Simulation summary

We ran r²SCAN+rVV10 on orthorhombic BaPdNiO4 (Imma) and found that its largest spin moment on one atom is 1.633 μB. We ran HSE12 on LaFeF6 (Fm-3m) and found that its largest spin moment on one atom is 4.418 μB. We ran HSE12s on the (11-20) surface of ZnMoF6 (R-3) (10.4 Å film) and found that its largest spin moment on one atom is 1.287 μB. We ran HSEsol on a neutral missing Sr atom (9-fold site) in tetragonal Sr2LaCoMnO7 (I4mm) (48-atom supercell) and found that its largest spin moment on one atom is 2.702 μB.